GGA-PBEsol run on stannite-type SnCdCu2Te4, -1.6% axial strain in the [001] direction finished: theoretical energy gap = 0.0 eV
HSE06+D3 run on aluminium chloride (AlCl3) (R-3), at 3 gigapascals finished: theoretical energy gap = 6.8 eV